Computed values

perovskite cell of 8 BaTiO3 units with co-substitution of 2 Ba by Na and 2 Ti by Ta, one quasi-random cell, stress-free, space group Cm, pseudocubic axes a ≤ b ≤ c; r2SCAN+rVV10 (remark: not checked against measurements); lattice parameter a: 3.980 Å; unit-cell dimension b: 3.980 Å; unit cell parameter c: 4.018 Å; formula unit volume Vfu: 63.65 Å³; mean interoctahedral B–X–B bond angle: 173.4 deg; maximum absolute deviation of the lattice angles α, β, γ from 90°: 0.2 deg
planar-constrained hexagonal h-GaN with 16.7% of the cations replaced by Sb, stress-free, one quasi-random Ga40Sb8N48 cell; PBEsol (remark: not checked against measurements); lattice parameter a: 3.290 Å; c lattice parameter: 5.410 Å
layered hexagonal (held flat) GaN with In on 8.33% of the cation sites, clamped to the wurtzite phase's (0001) plane at -2% biaxial strain, one quasi-random Ga44In4N48 cell; PBEsol (remark: not checked against measurements); lattice parameter a: 3.148 Å; c lattice parameter: 5.627 Å
rs-AlN with 25 cation% Zn and 25 cation% Ge, stress-free, one quasi-random Al24Zn12Ge12N48 cell; r2SCAN+rVV10 (remark: not checked against measurements); lattice parameter a: 4.139 Å
planar-constrained hexagonal h-AlN with 8.33% of the cations replaced by Ca and 8.33% by Hf, clamped to the wurtzite phase's (0001) plane at +3% biaxial strain, one quasi-random Al40Ca4Hf4N48 cell; r2SCAN (remark: not checked against measurements); lattice parameter a: 3.303 Å; c lattice parameter: 4.402 Å
anatase TiO2:B,H (1 B replacing Ti, 1 interstitial H, 16-formula-unit cell), lowest arrangement found, stress-free, space group P1, the ideal anatase cell's axes a ≤ b; PBEsol (remark: not checked against measurements); lattice parameter a: 3.763 Å; unit-cell dimension b: 3.775 Å; unit cell parameter c: 9.548 Å; formula unit volume Vfu: 33.90 Å³; maximum absolute deviation of the lattice angles α, β, γ from 90°: 0.9 deg
layered hexagonal (held flat) ZnO with Be on 8.33% of the cation sites, clamped to the wurtzite phase's (0001) plane at +3% biaxial strain, one quasi-random Zn44Be4O48 cell; r2SCAN+rVV10 (remark: not checked against measurements); lattice parameter a: 3.274 Å; c lattice parameter: 4.656 Å
rs-GaN with 8.33 cation% Mg and 8.33 cation% Sn, stress-free, one quasi-random Ga40Mg4Sn4N48 cell; LDA (remark: not checked against measurements); lattice parameter a: 4.228 Å
perovskite SrZrO3 with 2 Bi for Sr and 1 Sr vacancy in 8 formula units, lowest arrangement found, stress-free, space group Pm, pseudocubic axes a ≤ b ≤ c; r2SCAN+rVV10 (remark: not checked against measurements); lattice parameter a: 4.086 Å; unit-cell dimension b: 4.088 Å; unit cell parameter c: 4.112 Å; formula unit volume Vfu: 68.68 Å³; mean interoctahedral B–X–B bond angle: 154.4 deg; maximum absolute deviation of the lattice angles α, β, γ from 90°: 0.2 deg
rs-GaN with 16.7 cation% Mg and 16.7 cation% Sn, stress-free, one quasi-random Ga32Mg8Sn8N48 cell; LDA (remark: not checked against measurements); lattice parameter a: 4.275 Å
planar-constrained hexagonal h-AlN with 8.33% of the cations replaced by Fe, stress-free, one quasi-random Al44Fe4N48 cell; r2SCAN+rVV10 (remark: not checked against measurements); lattice parameter a: 3.301 Å; c lattice parameter: 4.158 Å
Al-doped zinc-blende ZnO (8.33% of cation sites) with 4.17% compensating cation vacancies, stress-free, one quasi-random Zn42Al4O48 cell; r2SCAN+rVV10; lattice parameter a: 4.517 Å
polar orthorhombic (Pca21) Hf0.5Zr0.5O2 with Ag on 6.25% of the cation sites and compensating vacancies on 4.69% of the O sites, stress-free, one quasi-random Hf15Zr15Ag2O61 cell; HSE06 (remark: not checked against measurements); lattice parameter a: 5.243 Å; cell length b: 5.057 Å; c lattice parameter: 5.108 Å
planar-constrained hexagonal h-GaN with 8.33% of the cations replaced by Zn and 8.33% by Zr, clamped to the wurtzite phase's (0001) plane at 0% biaxial strain, one quasi-random Ga40Zn4Zr4N48 cell; r2SCAN (remark: not checked against measurements); lattice parameter a: 3.231 Å; c lattice parameter: 5.069 Å
perovskite compound PbTiO3, (111) film at +2% biaxial strain, space group Cm, pseudocubic axes a ≤ b ≤ c; PBEsol (remark: not checked against measurements); lattice parameter a: 3.981 Å; unit-cell dimension b: 3.981 Å; unit cell parameter c: 4.066 Å; formula unit volume Vfu: 64.34 Å³; mean interoctahedral B–X–B bond angle: 166.5 deg; maximum absolute deviation of the lattice angles α, β, γ from 90°: 2.6 deg
anatase TiO2:Er,H (1 Er replacing Ti, 1 interstitial H, 16-formula-unit cell), lowest arrangement found, stress-free, space group Pm, the ideal anatase cell's axes a ≤ b; LDA (remark: not checked against measurements); lattice parameter a: 3.759 Å; unit-cell dimension b: 3.760 Å; unit cell parameter c: 9.632 Å; formula unit volume Vfu: 34.03 Å³; maximum absolute deviation of the lattice angles α, β, γ from 90°: 0.4 deg
zinc blende GaN with Sr on 8.33% of the cation sites and Ge on 8.33% of the cation sites, stress-free, one quasi-random Ga40Sr4Ge4N48 cell; PBEsol (remark: not checked against measurements); lattice parameter a: 4.574 Å
layered hexagonal (held flat) AlN with Be on 8.33% of the cation sites and Zr on 8.33% of the cation sites, stress-free, one quasi-random Al40Be4Zr4N48 cell; r2SCAN (remark: not checked against measurements); lattice parameter a: 3.304 Å; c lattice parameter: 4.253 Å
rock salt AlN with C on 2.08% of the anion sites and O on 2.08% of the anion sites, stress-free, Al48CN46O cell; r2SCAN (remark: not checked against measurements); lattice parameter a: 4.044 Å
rock salt ZnO with S on 8.33% of the anion sites, stress-free, Zn48O44S4 cell; PBEsol (remark: not checked against measurements); lattice parameter a: 4.345 Å
rock-salt MgO with 2 Zn for Mg in 16 formula units, one quasi-random cell, stress-free, space group Fmmm, pseudocubic axes a ≤ b ≤ c; PBEsol (remark: not checked against measurements); lattice parameter a: 4.218 Å; unit-cell dimension b: 4.218 Å; unit cell parameter c: 4.218 Å; formula unit volume Vfu: 18.76 Å³
Zn/O co-substituted zinc-blende Al0.67Sc0.33N with cation-site Zn and anion-site O fractions of 2.08% and 2.08% respectively, stress-free, one quasi-random Al31Sc16ZnN47O cell; PBEsol (remark: not checked against measurements); lattice parameter a: 4.535 Å
sphalerite-type Al0.75Sc0.25N with Ca and Hf occupying 4.17% and 4.17% of the cation sublattice, respectively, stress-free, one quasi-random Al32Sc12Hf2Ca2N48 cell; PBEsol (remark: not checked against measurements); lattice parameter a: 4.550 Å
rock salt Zn0.67Mg0.33O with uncompensated vacancies on 4.17% of the O sites, stress-free, one quasi-random Zn32Mg16O46 cell; PBEsol (remark: not checked against measurements); lattice parameter a: 4.242 Å
8-formula-unit perovskite CaTiO3 supercell with 1 K for Ca and 1 Ta for Ti, one quasi-random cell, stress-free, space group P1, pseudocubic axes a ≤ b ≤ c; PBEsol (remark: not checked against measurements); lattice parameter a: 3.824 Å; unit-cell dimension b: 3.829 Å; unit cell parameter c: 3.842 Å; formula unit volume Vfu: 56.25 Å³
layered hexagonal (held flat) Al0.67Sc0.33N with Y on 16.7% of the cation sites, clamped to the wurtzite phase's (0001) plane at +1% biaxial strain, one quasi-random Al24Sc16Y8N48 cell; r2SCAN+rVV10 (remark: not checked against measurements); lattice parameter a: 3.438 Å; c lattice parameter: 4.596 Å
rs-Al0.67Sc0.33N doped with 8.33 cation% Si and 8.33 anion% C, stress-free, one quasi-random Al28Sc16Si4C4N44 cell; PBEsol (remark: not checked against measurements); lattice parameter a: 4.225 Å
zinc blende GaN with Zn on 12.5% of the cation sites and Sn on 12.5% of the cation sites, stress-free, one quasi-random Ga36Zn6Sn6N48 cell; r2SCAN (remark: not checked against measurements); lattice parameter a: 4.566 Å
GaSb (F-43m, cubic); PBEsol; lattice parameter a: 6.113 Å [experiment: a = 6.095 Å (diamond-like)]
rs-GaN with 25 cation% Mg and 8.33 cation% Mo, stress-free, one quasi-random Ga32Mg12Mo4N48 cell; PBEsol (remark: not checked against measurements); lattice parameter a: 4.274 Å
(Ti, C)-codoped Al0.67Sc0.33N in the layered hexagonal structure (buckling fixed at zero, 8.33% cation and 8.33% anion substitution, respectively), stress-free, one quasi-random Al28Sc16Ti4C4N44 cell; PBEsol (remark: not checked against measurements); lattice parameter a: 3.455 Å; c lattice parameter: 4.298 Å
ZB ZnO:Na (Na on 4.17% of cation sites, compensating V_O on 2.08% of O sites), stress-free, one quasi-random Zn46Na2O47 cell; LDA (remark: not checked against measurements); lattice parameter a: 4.512 Å